F at the Σ9 (114)[1-10] symmetric tilt grain boundary in fcc Ir, one solute atom per 1.25 nm²
functional: DFT (r2SCAN)
remark: not checked against measurements; the parted cell's thin grains changed as it relaxed
E_seg^FS (substitutional site in bulk Ir → as-cleaved surface site, negative = bound): -2.88 eV

F at the coherent interface of Ir(111) with Ru(0001), one solute atom per 0.77 nm², matched at 1:1 surface cells, rotated by 0°, Ru strained by 0.5% and 0.5%
functional: DFT (r2SCAN)
remark: not checked against measurements; an idealized interface, with no sites tried inside the Ru; the conductor would break within itself first
ΔE_seg (free surface) for a solute moving from a bulk Ir substitutional site onto the Ir fracture surface, negative if bound: -4.34 eV

Th at the Ir/β-Si₃N₄ coincidence phase boundary, (111) plane of Ir against (0001) plane of β-Si₃N₄, one solute atom per 1.60 nm², with Si₃N₄ strained 3.2% and 3.2% to fit a 25:3 surface-cell match at 30° rotation
functional: DFT (r2SCAN)
remark: not checked against measurements; an idealized interface, with no sites tried inside the Si3N4
ΔE_seg (free surface) for a solute moving from a bulk Ir substitutional site onto the Ir fracture surface, negative if bound: -4.60 eV

interfacial Cl at coincident Ir(111)/w-AlN(0001̄) (N-terminated), one solute atom per 0.77 nm², with AlN strained 1% and 1% to fit a 4:3 surface-cell match at 30° rotation
functional: DFT (r2SCAN)
remark: not checked against measurements; an idealized interface, with no sites tried inside the AlN; includes a transfer of charge that parted faces wouldn't have
surface segregation energy E_seg^surf relative to substitution in bulk Ir, solute on the AlN fracture surface (negative if bound): -5.74 eV

Th at the coincidence interface of Ir(111) with Si-terminated 3C-SiC(111), one solute atom per 0.77 nm², matched at 4:3 surface cells, rotated by 30°, SiC strained by 1.9% and 1.9%
functional: DFT (r2SCAN)
remark: not checked against measurements; an idealized interface, with no sites tried inside the SiC; the conductor would break within itself first
ΔE_seg (free surface) for a solute moving from a bulk Ir substitutional site onto the Ir fracture surface, negative if bound: -4.37 eV

Si at the Ir/TiN coincidence phase boundary with (111) planes facing each other and Ti-terminated TiN, one solute atom per 1.02 nm², with TiN strained 0.8% and 0.8% to fit a 16:13 surface-cell match at 13.9° rotation
functional: DFT (r2SCAN)
remark: not checked against measurements; an idealized interface, with no sites tried inside the TiN; the conductor would break within itself first
ΔE_seg (free surface) for a solute moving from a bulk Ir substitutional site onto the Ir fracture surface, negative if bound: -0.95 eV

Al at the Ir/TaN coincidence phase boundary, (111) plane of Ir against the Ta-terminated (0001) plane of WC-type TaN, one solute atom per 1.02 nm², with TaN strained 2.7% and 2.7% to fit a 16:13 surface-cell match at 13.9° rotation
functional: DFT (r2SCAN)
remark: not checked against measurements; an idealized interface, with no sites tried inside the TaN; the host has moments that may be an artifact; the conductor would break within itself first
ΔE_seg (free surface) for a solute moving from a bulk Ir substitutional site onto the Ir fracture surface, negative if bound: -0.50 eV

O at the coincidence interface of Ir(111) with bcc Ta(110), one solute atom per 0.77 nm², matched at 6:5 surface cells, rotated by 19.5°, Ta strained by 0.8% and -1.3%
functional: DFT (r2SCAN)
remark: not checked against measurements; an idealized interface, with no sites tried inside the Ta; the conductor would break within itself first
E(solute on Ta fracture surface) − E(substitutional solute in bulk Ir): -7.09 eV